First-principles data

Ba2AgUO6 (C2/m) by r²SCAN shifted to the HSE06 gap → direct absorption coefficient at 589 nm 18 per μm
foordite (tin niobate), using the r²SCAN-relaxed structure by an optimally tuned hybrid with spin-orbit coupling → calculated direct gap Eg^dir 3.27 eV
CoFe14Ge (Cmmm) by r²SCAN + SOC → MAE/V 0.48 MJ/m³, magnetic anisotropy ΔE 0.037 meV per magnetic atom, μ₀H_K 0.50 T, dimensionless magnetic hardness (κ) 0.32, theoretical (BH)_max 752 kJ/m³
Th2NaK3O6 (C2/c), Nb_{Th} defect, on the 4e position, fractional coordinates 0, 0.25, 0.25 by r²SCAN with HSE06 band edges → E_ZPL (hole capture, initial charge 0) 4.29 eV, Franck–Condon relaxation energy on hole trapping by the 0 charge state 1.15 eV, mean phonon energy ħω for hole capture at q = 0 63 meV, lower-bound Huang-Rhys factor for capture of a hole by the defect with charge 0 18.4, classical activation energy for non-radiative capture of a hole by the defect with charge 0 2.13 eV, luminescence band maximum for radiative capture of a hole by the defect with charge 0 3.13 eV
W2Bi2O9 (Pbcn), Sn_{Bi} defect, in the growth limit that most favours this defect by r²SCAN with HSE06 band edges → energy of defect formation with the Fermi level at the gap centre 0.65 eV
wollastonite-1A (calcium metasilicate), Ca_{i} defect, in the growth limit that most favours this defect by r²SCAN with HSE06 band edges (remark: further charges may be stable) → formation energy in the +1 charge state with the Fermi level at the valence band maximum -0.32 eV
InPdEr (P-62m) by DFT (r2SCAN) → a* coordinate in CIELAB color space -1
scheelite-type KTcO4 (I41/a), at 300 K by DFT (r2SCAN) → median mean free path Λ of thermal energy carriers 5.9 nm, median group speed of heat-conducting phonon modes 1.7 km s⁻¹
Pt4Co5 (I4/mmm) by DFT (r2SCAN) → Vzz at the Pt nucleus -4.04 ×10²¹ V/m², asymmetry parameter η of the Pt EFG tensor 0.93
Os2RbO6 beta-pyrochlore by DFT (r2SCAN) → Os quadrupolar coupling magnitude 177 MHz, Os NQR frequency ν_NQR (highest line) 89.7 MHz
luzonite-type In3GaAs4 (P-43m), As vacancy by hybrid DFT (HSE06) → trap level Et − Ev (+/0) 0.58 eV, trap depth Ec − Et (+/0) 0.00 eV
Sb2SeS2 (C2/m), free holes by HSE06 + SOC → peak thermoelectric power factor per relaxation time at 300 K 8.5 ×10¹⁰ W/(m K² s)
Zn9Au2Sr (I41/amd) by DFT (r2SCAN) → Vzz at the Au nucleus 14.2 ×10²¹ V/m², asymmetry parameter η of the Au EFG tensor 0.24, Au quadrupolar coupling magnitude 188 MHz, Au NQR frequency ν_NQR (highest line) 95.1 MHz
MnZnAsO6 (P-31c) by r²SCAN+U → B/G 3.12
Ga2AuSc8 (C2/m), 197Au Mössbauer spectroscopy by DFT (r2SCAN) → quadrupolar splitting for Au -0.55 mm/s, Vzz at the Au nucleus -5.02 ×10²¹ V/m², asymmetry parameter η of the Au EFG tensor 0.39
CrTmO4 (I4122) by r²SCAN+U → √⟨u_c²⟩ of Tm at 298 K 0.062 Å, rms thermal displacement of Tm atoms normal to the c axis at 298 K 0.069 Å, √⟨u_c²⟩ of Cr at 298 K 0.056 Å, rms thermal displacement of Cr atoms normal to the c axis at 298 K 0.068 Å, √⟨u_c²⟩ of O at 298 K 0.082 Å, rms thermal displacement of O atoms normal to the c axis at 298 K 0.098 Å
Cs4AuSF (I4mm), 197Au Mössbauer spectrum by r²SCAN+rVV10 → quadrupolar splitting for Au 0.01 mm/s, Vzz at the Au nucleus 0.052 ×10²¹ V/m², asymmetry parameter η of the Au EFG tensor 0.00
IrMgLa2Ca (P4/mmm) by DFT (r2SCAN) → Vzz at the Ir nucleus -52.9 ×10²¹ V/m², asymmetry parameter η of the Ir EFG tensor 0.00, Ir quadrupolar coupling magnitude 1044 MHz, Ir NQR frequency ν_NQR (highest line) 522 MHz
FeVSe3 (P21) by r²SCAN+rVV10 → m*_DOS,h 8.0 m_e, effective density of states at the valence band edge at 300 K 5.7e+20 cm⁻³, energy separation to the next valence band of the same spin 0.00 eV
CuMnYSi2 (I-4m2) by DFT (r2SCAN) → TC 475 K, mean-field critical temperature 634 K, Weiss temperature 634 K
CoCrB (Pnma) by r²SCAN + SOC → orbital magnetic moment of chromium with spins along [1 −0.35 0] -0.002 μ_B, orbital magnetic moment of cobalt with spins along [1 −0.35 0] 0.011 μ_B, mL(Cr) with spins along the c direction -0.004 μ_B
Rb2NaCrH6 (Fm-3m) by r²SCAN + SOC → MAE/V -0.0093 MJ/m³, magnetic anisotropy ΔE -0.0085 meV per magnetic atom
AuSiTe (Pnma) by r²SCAN+rVV10 → Vzz at the Au nucleus 31.8 ×10²¹ V/m², asymmetry parameter η of the Au EFG tensor 0.96, Au quadrupolar coupling magnitude 421 MHz, Au NQR frequency ν_NQR (highest line) 241 MHz
TiGeO4 (P21/c), evaluated at temperature T = 300 K by DFT (r2SCAN) → percent 4-phonon contribution to τ⁻¹ of heat-carrying phonons 15, coherences' conductivity κC as a percentage of total lattice thermal conductivity 16